Simulation summary

Q: What does DFT-PBEsol give for RbTlIn₂Se₂ (space group P-1) (remark: doubtful: the cell and its end members may not have kept one structure)?
A: The enthalpy of mixing ΔH_mix from the Cmcm end members RbInSe and TlInSe is -15.37 meV per atom.